DFT results

[DFT (PBEsol)] orthorhombic ScRuGa in Cmcm, no. 63: minimum optical phonon frequency ω_min at the Γ point (imaginary modes negative) = 116.0 1/cm
[r²SCAN-L] tetragonal CeCoGe₃ in I4mm, no. 107, +1% [100] uniaxial strain: computed band gap = 0.00 eV; vs measured: unstrained CeCoGe3 (BaNiSn3 type, I4mm): band gap 0 eV (a metal, no gap)
[r²SCAN+rVV10] 2H-MoTe₂ in P6₃/mmc, no. 194, [1-100], [0001] shear strain component = +4.5%: minimum optical phonon frequency ω_min at the Γ point (imaginary modes negative) = 18.90 1/cm
[PBEsol+D3(BJ)] triclinic H₂InI₃Br₂ in P1, no. 1: enthalpy of formation = -0.76 eV/atom
[PBE0-1/3] triclinic Y₂Cl₂I₃Br in P1, no. 1: computed minimum direct energy gap = 5.447 eV
[DFT (r2SCAN)] VRu2Mg in Fm-3m, at 10 GPa: minimum optical phonon frequency ω_min at the Γ point (imaginary modes negative) = 179.9 1/cm
[r²SCAN+D3(BJ)] Zr3TiSe8 in R-3m: average volume per atom = 25.3 Å3/atom
[DFT (r2SCAN)] InSn in P4/mmm: average volume per atom = 26.9 Å3/atom
[DFT (PBEsol)] cubic Sr₂YAuO₆ in Fm-3m, no. 225: minimum optical phonon frequency ω_min at the Γ point (imaginary modes negative) = -162.9 1/cm, mean electronic dielectric constant ε∞ = 5.310, directionally averaged long-wavelength refractive index = 2.304, birefringence Δn (ne − no) = 0.000
[PET-OMAD-S (machine-learned potential)] rhombohedral BeHg₆Te₇ in R3m, no. 160: enthalpy of formation = -0.12 eV/atom
[PET-OMAD-S (machine-learned potential)] Cu2PdZn4 in I4/mmm: minimum optical phonon frequency ω_min at the Γ point (imaginary modes negative) = 53.54 1/cm
[DFT-LDA] AlGaTe3 in Cc, -1% biaxial strain in the (100) plane: strain energy Es = 1.629 meV/atom, mean in-plane normal stress in the tension-positive convention = -0.823 GPa